First-principles data

hydroxylated anatase TiO₂(001) at a terminal OH coverage of 4.7 nm⁻², surface Ti atom (bonded to 6 O; 1.5 Å below the adsorbate-free surface's top heavy atom) beside intact adsorbed Si(nPr)Cl3, coverage 0.78 per nm² | r2SCAN on r2SCAN+rVV10 geometries (remark: the real surface's full reconstruction is left out; less sure, as electrons probably drifted into a level that the hole pulls down) | Ti Bader charge (core-hole state, incl. hole charge): 2.14 e